SrPt4Zn8 (I4/mmm) was studied in DFT-r2SCAN, where its plasma frequency equals 5.42 eV, its square root of the mean-square Fermi velocity equals 7.21 ×10⁵ m/s, its electrical resistivity times electron MFP equals 12.8 ×10⁻¹⁶ Ω m², its lowest Drude plasma frequency equals 4.30 eV, its largest principal plasma frequency equals 5.90 eV and its best-axis ρλ equals 11.0 ×10⁻¹⁶ Ω m².